Computed values

Calculations on the band of the bend of OH bonded to Si (the lower in wavenumber of 2 such; one mode per cell) at the reacting site before the step O-Ru(EtCp)* + N2H4 → O-Ru(NHNH2)* + EtCpH (earlier: Ru(EtCp)(dmpd) binds at O-H and loses dmpd as Hdmpd; dmpd = 2,4-dimethylpentadienyl) on α-cristobalite SiO2(101) with 4.9 single silanols per nm² (1.6 nm² cell) with r²SCAN+rVV10 (remark: not checked against measurements) yield an out-of-plane IR intensity per cell of 1.8 km/mol.